gallium(III) nitride, O on the N site next to Li on the Ga site, total spin moment of 1 μB in the 0 charge state and 0 μB in the -1 charge state
functional: HSE06
remark: such energies were too low in their lab check
vertical transition energy for radiative electron capture, initial charge state 0: 1.66 eV
vertical excitation energy from the VBM to the defect level, initial charge state 0: 1.55 eV

4H-SiC (space group P63mc), Al on Si's site next to Si on C's site, on the quasi-cubic site of C and the quasi-cubic site of Si, net spin 1 μB at charge 0 and 0 μB at charge -1
functional: HSE06
remark: the pair isn't bound at some charges; such energies were too low in their lab check
vertical transition energy for radiative electron capture, initial charge state 0: 1.26 eV
vertical optical ionization energy, electron to the conduction band, initial charge state -1: 2.10 eV
photon energy of vertical emission on hole capture at charge -1, if radiative: 1.04 eV
vertical excitation energy from the VBM to the defect level, initial charge state 0: 1.88 eV

ferroelectric orthorhombic hafnium dioxide, Sr on the Hf site, total spin moment of 1 μB in the +1 charge state and 0 μB in the 0 charge state
functional: r²SCAN
remark: the same atoms are lower as another defect; such energies were too low in their lab check
vertical transition energy for radiative electron capture, initial charge state +1: 3.65 eV
vertical excitation energy from the VBM to the defect level, initial charge state +1: 1.29 eV

beta-Ga2O3 (space group C2/m), N on O's site next to a vacancy of Ga, on the Ga site with 4 O neighbours at a mean 1.84 Å and the O site with 3 Ga neighbours at a mean 1.91 Å, net spin 1 μB at charge +3 and 0 μB at charge +2, in a metastable form at charge +2
functional: r²SCAN
remark: one charge is never the lowest (negative U); the same atoms are lower as another defect; it has rearranged away from the named sites; such energies were too low in their lab check
vertical transition energy for radiative electron capture, initial charge state +3: 0.39 eV

monoclinic zirconium oxide, Pd on the Zr site, total spin moment of 0 μB in the 0 charge state and 1 μB in the -1 charge state
functional: DD-r2SCAN
remark: such values missed their lab check
vertical transition energy for radiative electron capture, initial charge state 0: 2.20 eV
vertical optical ionization energy, electron to the conduction band, initial charge state -1: 4.69 eV

ordered Hf0.5Zr0.5O2 (space group #7), O vacancy next to La on the Zr site, O site, 1 Hf + 2 Zr neighbours at a mean 2.11 Å, net moment 1 μB at charge -2 and 0 μB at charge -3
functional: HISS
remark: one charge is never the lowest (negative U); the host also self-traps holes; such values missed their lab check
photon energy of vertical emission on hole capture at charge -3, if radiative: 5.10 eV

β-trisilicon tetranitride, C on the Si site next to C on the Si site, spin state with total moment 0 μB for defect charge -2 and 1 μB for defect charge -3, metastable form of the defect at charge -2
functional: HISS
remark: it has rearranged away from the named sites; one charge is never the lowest (negative U); such values missed their lab check
vertical transition energy for radiative electron capture, initial charge state -2: 0.48 eV
vertical optical ionization energy, electron to the conduction band, initial charge state -3: 4.42 eV
photon energy of vertical emission on hole capture at charge -3, if radiative: 2.21 eV
vertical excitation energy from the VBM to the defect level, initial charge state -2: 6.15 eV